First-principles data

At the HSE06 level, Pb$_2$(CO$_3$)F$_2$ (#60) shows a calculated E$_{gap}$ of 4.91 eV.